| formula | case | theory | remark | result |
|---|---|---|---|---|
| H-terminated Si(100)-(2×1), one H per dimer atom | etch step Cl(g) → Cl (on its neighbour Si), with the surface's Si-Si parted (the first reaction of Cl• near the Si-Si back bond of (*Si)2(*SiH)SiCl), surface area of 1.18 nm² per cell | RPBE//r²SCAN+rVV10 | r2SCAN+rVV10 missed its lab check on barriers; a barrierless path may exist; another bond may react more easily; its electronic state is in doubt; semilocal DFT tends to lower or remove radicals' barriers; the etchant has already bound at the start; the path was followed in a higher electronic state; the saddle covers only part of the step; the saddle may be that of another motion | Ea,rev 0.12 eV |
| AlN(101̄0) surface with one NH₂ on every surface Al atom and one H on every surface N atom | etch step *Al + *NH2 + HF(g) + NH3(g) → *Al-F + NH3(g) + NH3(g) (HF turning NH2 into NH3, with NH3 as the proton's relay), simulation cell of 0.93 nm² | r²SCAN+rVV10 | not checked against measurements; a barrierless path may exist; a higher saddle may lie on the way; the saddle covers only a later part of the step; the saddle covers only part of the step | reverse activation energy relative to the adsorbed products 0.42 eV |
| Cl/Ge(111) | reaction PH3(g) + Cl* → PH2* + HCl(g) (exchange with a surface group; the two bonds swap partners) at a surface Ge atom, A = 1.25 nm² per surface cell | r²SCAN+rVV10 | not checked against measurements; a higher saddle may lie on the way; the saddle covers only a later part of the step; the saddle covers only part of the step | reverse activation energy from the adsorbed products 1.27 eV |